{"compound": "Si2C3", "space_group": "I-4m2", "system": "+2.4% uniaxial strain along [001], other dimensions held", "method": "LAK", "conduction-band effective mass [m₀]": 0.39}
{"compound": "GeSi₅N₈", "space_group": "#6", "system": "-3% uniaxial strain along [010]", "method": "DFT-PBE", "conduction-band effective mass [m₀]": 0.74}
{"compound": "Sn₃GeSe₄", "space_group": "#6", "system": "-1% biaxial strain in the (001) plane", "method": "rev-vdW-DF2", "remark": "doubtful", "conduction-band effective mass [m₀]": 0.20}
{"compound": "Pb2HfTiO6", "space_group": "R3m", "method": "DFT-PBEsol", "conduction-band effective mass [m₀]": 1.18}
{"compound": "ZrSi3O8", "space_group": "Fmm2", "method": "DFT-PBEsol", "conduction-band effective mass [m₀]": 0.74}
{"compound": "MgCdS₂", "space_group": "#166", "system": "+1.5% biaxial strain in the (0001) plane, other dimensions held", "method": "DFT-PBE", "conduction-band effective mass [m₀]": 0.28}
{"compound": "CdCl2-type MgCl₂", "method": "PBE+D3(BJ)", "conduction-band effective mass [m₀]": 0.38}
{"compound": "GeSi₅", "space_group": "#44", "system": "+3.6% shear strain between [100] and [001]", "method": "DFT-PBE", "conduction-band effective mass [m₀]": 0.29}
{"compound": "AlB₄N₅", "space_group": "#160", "system": "-2% biaxial strain in the (10-10) plane", "method": "GFN1-xTB (tight binding)", "remark": "doubtful", "conduction-band effective mass [m₀]": 2.19}
{"compound": "Li₂CO₃", "space_group": "#12", "method": "mBJ", "conduction-band effective mass [m₀]": 2.20}
{"compound": "Cs2PbF6", "space_group": "Fm-3m", "system": "at 1 GPa", "method": "DFT-r2SCAN", "conduction-band effective mass [m₀]": 1.09}
{"compound": "Li₇SbO₆", "space_group": "#146", "system": "+2.4% shear strain between [1-100] and [11-20]", "method": "DFT-PBEsol", "conduction-band effective mass [m₀]": 0.65}
{"compound": "Ba₂Cd₂BiAsF₂", "space_group": "#99", "system": "+1% biaxial strain in the (001) plane, other dimensions held", "method": "DFT-PBE", "conduction-band effective mass [m₀]": 0.20}
{"compound": "Al3GaSb2As2", "space_group": "Cmm2", "system": "+1.2% biaxial strain in the (001) plane", "method": "SCAN", "conduction-band effective mass [m₀]": 0.13}
{"compound": "SnGeN₂", "space_group": "#46", "system": "-1.5% biaxial strain in the (001) plane", "method": "DFT (LDA)", "conduction-band effective mass [m₀]": 0.26}
{"compound": "alpha-AgSbS2", "space_group": "C2/c", "system": "-1.5% uniaxial strain along [001]", "method": "DFT-r2SCAN", "conduction-band effective mass [m₀]": 0.58}
{"compound": "SnZnO₂", "space_group": "#99", "method": "DFT-PBE", "remark": "doubtful", "conduction-band effective mass [m₀]": 0.32}
{"compound": "SnSiO₄", "space_group": "#12", "system": "+1% biaxial strain in the (100) plane", "method": "DFT-PBEsol", "conduction-band effective mass [m₀]": 0.56}
{"compound": "CdZnS₂", "space_group": "#156", "system": "+1.5% uniaxial strain along [1-100], other dimensions held", "method": "WC", "conduction-band effective mass [m₀]": 0.13}
{"compound": "AgSbTi₂O₆", "space_group": "#146", "method": "DFT-PBEsol", "conduction-band effective mass [m₀]": 1.26}
{"compound": "α-Si3N4", "space_group": "P31c", "system": "-3% biaxial strain in the (0001) plane, other dimensions held", "method": "DFT-PBE", "conduction-band effective mass [m₀]": 0.69, "expt.": "Si3N4 (amorphous): electron mass 0.5 m_e (film, approximate value)"}
{"compound": "Li2TaNbO6", "space_group": "R3", "system": "-1.5% biaxial strain in the (0001) plane", "method": "DFT-PBEsol", "remark": "doubtful", "conduction-band effective mass [m₀]": 2.18}
{"compound": "CsLiO", "space_group": "#194", "method": "DFT (LDA)", "conduction-band effective mass [m₀]": 0.46}
{"compound": "Mo2SSe3", "space_group": "P-3m1", "system": "-1.5% biaxial strain in the (0001) plane", "method": "PBE+D3(BJ)", "conduction-band effective mass [m₀]": 0.53}